crystal & system & theory & remark & result \\
\hline
amorphous In-Zn-O with In:Zn = 1:2 & O atom (bonded to 3 In and 1 Zn; 3.23 Å from the defect) at interstitial H (charge +1; as a hydroxyl; nearest metals Zn at 2.4 Å, Zn at 2.5 Å, Zn at 2.6 Å, Zn at 2.7 Å and In at 2.7 Å) & LAK on r2SCAN geometries & such values missed their lab check; a learned potential made the glass; the sign means little, as η is near 1 & quadrupole coupling C_Q of ¹⁷O -1.32 MHz \\
HfO$_2$ (Pbcn, SG 60) with terbium at 6.25% of cation sites, charge neutrality being kept by oxygen vacancies at 1.56% of oxygen sites & zero stress, one Hf$_{30}$Tb$_2$O$_{63}$ special quasirandom structure (SQS) & HSE06 on r2SCAN+rVV10 geometries & not checked against measurements; 4f levels left out & highest filled level relative to the polar Pca21 phase's (aligned at the anions) -0.28 eV; lowest empty level relative to the polar Pca21 phase's (aligned at the anions) -0.20 eV \\